At the r²SCAN level, an In atom (bonded to 6 O; 3.89 Å from the defect) at interstitial H (charge -1; as a hydroxyl; nearest metals In at 2.5 Å, In at 2.5 Å, In at 2.6 Å, Zn at 2.9 Å and Ga at 3.1 Å) in amorphous InGaZnO4 (a-InGaZnO4) (remark: not checked against measurements; a learned potential made the glass; metals trap two of the electrons, and in HSE06 such forms are almost never as stable as charge +1; includes a lasting rearrangement of the glass; without the cell's charged background, about 0.2 eV higher per unit of positive charge; with the core hole its sign may differ) shows an initial-state ΔBE(In 1s) vs. the In mean in the defect-free film of -0.01 eV and an In 1s binding energy shift without final-state effects, relative to the same atom in the absence of the defect of 0.10 eV. At the r²SCAN level, an In atom (bonded to 6 O; 3.67 Å from the defect) at interstitial H (charge -1; as a hydroxyl; nearest metals In at 2.6 Å, In at 2.7 Å, In at 2.8 Å, In at 2.9 Å and In at 3.0 Å) in amorphous In2O3 (a-In2O3) (remark: not checked against measurements; a learned potential made the glass; metals trap two of the electrons, and in HSE06 such forms are almost never as stable as charge +1; includes a lasting rearrangement of the glass; without the cell's charged background, about 0.2 eV higher per unit of positive charge; with the core hole its sign may differ) shows an initial-state ΔBE(In 1s) vs. the In mean in the defect-free film of -0.12 eV and an In 1s binding energy shift without final-state effects, relative to the same atom in the absence of the defect of 0.14 eV.